* Hf3GaN [Cmcm], (011) surface: r2SCAN meta-GGA γ_surf 2.15 J/m^2
* LaLuVO5 [Pnma]: HSE06 hybrid DFT theoretical band gap 3.23 eV
* Ir5Si3 [R-3m, #166], slab: large: r2SCAN meta-GGA ΔE_H2O* (r2SCAN) -0.52 eV
* Ba2AlNbO6 [P63mc, #186]: HSE06 hybrid DFT theoretical smallest direct gap 4.35 eV, theoretical band gap including spin-orbit coupling 4.34 eV
* La3GaHf5Se3S10 [C2/m, #12]: r2SCAN meta-GGA bulk elastic modulus 48 GPa
* CaMg2As2 [P-3m1, #164]: derived from a search for surface states (r²SCAN) surface band gap as a percentage of the bulk gap at the semi-local level 100 %
* Mg8NiRh12CuAs12 [Pm-3m, #221]: r2SCAN meta-GGA ρ_calc 7.64 g/cc, energy relative to the most stable decomposition products 37 meV/atom, cohesive energy (E_coh) 4.21 eV atom⁻¹, density of states at the Fermi energy 0.29 per eV per atom
* Mg7Pt9 [P4/mmm, #123]: r2SCAN meta-GGA heat of formation -0.82 eV atom⁻¹
* LuAl(BO3)2 [R-3, #148]: r2SCAN meta-GGA ρ_calc 5.60 g/cc, energy relative to the most stable decomposition products 10 meV/atom, cohesive energy (E_coh) 6.88 eV atom⁻¹
* inverse perovskite Ba3PbN: r2SCAN meta-GGA cell volume per atom 34.3 Å^3/atom
* AlZr3Ti5WO20 [P-1, #2]: r2SCAN meta-GGA bulk elastic modulus 196 GPa
* Hf2CuAu2 [I4/mmm, #139]: r2SCAN meta-GGA bulk elastic modulus 155 GPa